* amorphous InGaZnO4, O atom (bonded to 1 In, 1 Ga and 1 Zn; 3.68 Å from the defect) at an O vacancy (charge 0; the missing O was bonded to 1 Ga and 3 Zn; nearest metals Ga at 1.5 Å, Zn at 1.5 Å, Zn at 2.6 Å, Zn at 2.7 Å and Ga at 3.6 Å): LAK on r2SCAN geometries (remark: such values missed their lab check; a learned potential made the glass) NQCC C_Q for ¹⁷O 4.54 MHz
* amorphous phase of In-Ga-Zn-O with 5:1:3 cation stoichiometry, O atom (bonded to 4 In; 3.29 Å from the defect) at an O vacancy holding one H (charge -1; as H on metal; the missing O was bonded to 3 In and 1 Zn; nearest metals In at 1.7 Å, Zn at 2.1 Å, In at 2.5 Å, In at 2.6 Å and In at 3.4 Å): HSE06 on r2SCAN geometries (remark: such values missed their lab check; a learned potential made the glass; it may ionize in a larger cell; metals trap two of the electrons, and in HSE06 such forms are almost never as stable as charge +1) NQCC C_Q for ¹⁷O 0.97 MHz
* amorphous In-Ga-Zn oxide (In:Ga:Zn = 2:1:1), O atom (bonded to 2 In and 1 Zn; 2.97 Å from the defect) at interstitial H (charge -1; as a hydroxyl; nearest metals Zn at 2.4 Å, Zn at 2.5 Å, In at 2.6 Å, In at 2.8 Å and In at 3.0 Å): LAK on r2SCAN geometries (remark: such values missed their lab check; a learned potential made the glass; metals trap two of the electrons, and in HSE06 such forms are almost never as stable as charge +1) NQCC C_Q for ¹⁷O 4.54 MHz
* amorphous phase of In-Ga-Zn-O with 4:2:3 cation stoichiometry, O atom (bonded to 3 In and 1 Ga at 1.92 to 2.30 Å), defect-free quenched configuration #4: LAK on r2SCAN geometries (remark: such values missed their lab check; a learned potential made the glass) NQCC C_Q for ¹⁷O 1.98 MHz